First-principles data

formula; space group; case; functional; remark; highest zone-center phonon frequency [cm-1]
SrAg2GaSi; I4mm, no. 107; -; DFT-HSE06; without LO-TO splitting; 288
NbMo3; Fm-3m, no. 225; -; DFT-PBEsol; without LO-TO splitting; 250
Ti2ZnPb; P4/mmm; -; HSEsol; without LO-TO splitting; 291
Mg3Hg2ZnS6; P3m1, no. 156; -; DFT-PBEsol; without LO-TO splitting; 396
AgCuZnSiTe4; I-4; -; DFT-r2SCAN; without LO-TO splitting; 340
Sc3RuGa3Ge2; P-62m, no. 189; -; DFT-PBEsol; without LO-TO splitting; 260
Ir3Zn; P4/mmm, no. 123; -; DFT-r2SCAN; without LO-TO splitting; 209
Ca10CuAg; I4/mmm, no. 139; -; PET-OMat-S (machine-learned potential); without LO-TO splitting; 174
BaCa2Bi2; P-3m1, no. 164; -; PET-OMAD-S (machine-learned potential); without LO-TO splitting; 169
Mg2Zn3Se3Te2; R3m; -; DFT-r2SCAN; without LO-TO splitting; 320
TlCaRhI6; P312, no. 149; -; revPBE0; without LO-TO splitting; 199
Ca2SnSe2S; Imm2, no. 44; +2.25% biaxial strain in the (001) plane; DFT-PBEsol; without LO-TO splitting; 210
Mo6PtAl; Pm-3, no. 200; -; DFT-PBEsol; without LO-TO splitting; 336
Lu2RuNi3; R-3m, no. 166; -; DFT-r2SCAN; without LO-TO splitting; 286
Mo2STe3; P-3m1, no. 164; -; r2SCAN+rVV10; without LO-TO splitting; 393
Ti2VC3; P-3m1, no. 164; -; DFT-HSE06; without LO-TO splitting; 734